Computed values

When substitutional P on the O site (P_O) (site 1 of 3) in USeO5 in P21/m, monoclinic (1/20 substitution) is calculated with rVV10, the substitution energy is 4.88 eV. We ran r2SCAN+rVV10 on Pb substituting for Al (site 1 of 2) in InAl2P3 in R3 (1 in 16) (remark: doubtful: it includes the strain energy of another functional's geometry) and found that its substitution energy is 2.81 eV. When substitutional Sb on the Al site (Sb_Al) in D0c Pt3Al (1/8 substitution) is calculated with r²SCAN (remark: doubtful), the substitution energy is 2.14 eV. We ran BLYP on substitutional Cu on the Zn site (Cu_Zn) in Mg2ZnS2Se in Cmc21, orthorhombic (1/8 substitution) (remark: doubtful: it includes the strain energy of another functional's geometry) and found that its substitution energy is 2.22 eV. When Ni substituting for Zn in Sr3Pt7Zn2 in C2/m (1 in 6) is calculated with r²SCAN, the substitution energy is 1.02 eV. We ran N12 on substitutional Na on the Mg site (Na_Mg) in MgCN2 in R-3m, rhombohedral (1/16 substitution) and found that its substitution energy is 2.69 eV. When substitutional S on the Cl site (S_Cl) in a sheet of CaZnAsCl (1/8 substitution) is calculated with r²SCAN, the substitution energy is 2.25 eV. When substitutional N on the O site (N_O) (site 1 of 3) in CaSeO4 in Cmce, orthorhombic (1/16 substitution) is calculated with r2SCAN+rVV10, the substitution energy is 4.75 eV. We ran HSE06 on substitutional Ti on the In site (Ti_In) in cubic InAs in F-43m, cubic (1/16 substitution) (remark: doubtful: it includes the strain energy of another functional's geometry) and found that its substitution energy is 0.33 eV. We ran SG4 on substitutional Cd on the Ga site (Cd_Ga) (site 1 of 2) in AgAuGa2Se4 in I-4, tetragonal (1/10 substitution) and found that its substitution energy is 0.70 eV. We ran r²SCAN on Ga substituting for Ni (11-fold site) in Ni2Ge in P63/mmc (1 in 24) (remark: doubtful: it includes the strain energy of another functional's geometry) and found that its substitution energy is 1.46 eV. When P substituting for Sn in antiperovskite Ba3SnO in Pm-3m (1 in 7) is calculated with HSE06, the substitution energy is 0.29 eV. When substitutional Pt on the Nb site (Pt_Nb) in A15 Nb3Si (1/24 substitution) is calculated with rev-vdW-DF2 (remark: doubtful: it includes the strain energy of another functional's geometry), the substitution energy is -1.19 eV. We ran PBEsol on Cu substituting for Ni in YRh2NiB in P2/m (1 in 6) and found that its substitution energy is 0.82 eV. When substitutional Ni on the Cr site (Ni_Cr) in Zr2CrZn in P4/mmm, tetragonal (1/8 substitution) is calculated with BEEF-vdW (remark: doubtful: it includes the strain energy of another functional's geometry), the substitution energy is -0.48 eV. When Cr substituting for Ta in 1T-TaS2 in P-3m1 (1 in 9) is calculated with MACE-MPA-0 (machine-learned potential) (remark: doubtful: it includes the strain energy of another functional's geometry), the substitution energy is 1.13 eV. We ran PBEsol+D3 on substitutional S on the P site (S_P) (site 2 of 2) in Hg2Ge2P3As in C2, monoclinic (1/12 substitution) (remark: doubtful: it includes the strain energy of another functional's geometry) and found that its substitution energy is -0.01 eV. When substitutional W on the Ti site (W_Ti) (7-fold site) in Ti2PdNiSi4 in Pm, monoclinic (1/8 substitution) is calculated with optPBE-vdW (remark: doubtful: it includes the strain energy of another functional's geometry), the substitution energy is 2.12 eV. We ran r2SCAN+D3(BJ) on substitutional vanadium on the Ti site in TiGeSe6 in P-1, triclinic (1/4 substitution) and found that its substitution energy is 1.39 eV. When Se substituting for P in UPTe in I4/mmm (1 in 10) is calculated with BEEF-vdW (remark: doubtful: it includes the strain energy of another functional's geometry), the substitution energy is -0.31 eV. When substitutional Bi on the Hf site (Bi_Hf) (3-fold site) in Sc2Hf3N4 in P-3m1, trigonal (1/12 substitution) is calculated with HSE06, the substitution energy is 2.96 eV. We ran PET-OMat-S (machine-learned potential) on As substituting for Te (site 1 of 2) in Hf5S2Se6Te2 in P3m1 (1 in 6) (remark: doubtful: it includes the strain energy of another functional's geometry) and found that its substitution energy is 0.96 eV. We ran LDA on substitutional Ni on the Al site (Ni_Al) in Ti3AlC in R-3m, rhombohedral (1/7 substitution) (remark: doubtful: it includes the strain energy of another functional's geometry) and found that its substitution energy is 1.14 eV. We ran HSE06 on substitutional Re on the Hf site (Re_Hf) in cotunnite HfO2 in Pnma, orthorhombic (1/8 substitution) (remark: doubtful) and found that its substitution energy is 8.11 eV. We ran MACE-MPA-0 (machine-learned potential) on substitutional Al on the Pt site (Al_Pt) (next to 3 Pt and 3 Te) in Pt2Te3 in C2/m, monoclinic (1/12 substitution) and found that its substitution energy is 0.24 eV. We ran r²SCAN on Te substituting for S in tavorite LiFeSO4F in P-1 (1 in 4) and found that its substitution energy is 2.14 eV. When substitutional Br on the Se site (Br_Se) in Cs2NbSeCl5 in I4mm, tetragonal (1/4 substitution) is calculated with r²SCAN, the substitution energy is -0.80 eV. We ran r²SCAN on substitutional Al on the Fe site (Al_Fe) (site 2 of 6) in MnFe9CoPt in P4mm, tetragonal (1/18 substitution) and found that its substitution energy is -0.38 eV. When substitutional Pt on the Co site (Pt_Co) in Zr5CoPb3 in P63/mcm, hexagonal (1/4 substitution) is calculated with PET-OMat-S (machine-learned potential), the substitution energy is -1.14 eV. We ran r²SCAN on substitutional Al on the Pt site (Al_Pt) (next to 12 Pt) in Pt7Pd in Fm-3m, cubic (1/28 substitution) and found that its substitution energy is -3.00 eV. We ran PBEsol on substitutional Pb on the In site (Pb_In) (site 1 of 2) in InGaAlSb3 in P3m1, trigonal (1/6 substitution) (remark: doubtful) and found that its substitution energy is 0.89 eV. When substitutional In on the Zn site (In_Zn) (site 1 of 2) in ZnTe in Pmmn, orthorhombic (1/12 substitution) is calculated with MACE-MPA-0+D3(BJ) (machine-learned potential) (remark: doubtful: it relaxed to a cell whose proportions differ from the given one's by over 8%), the substitution energy is 0.18 eV.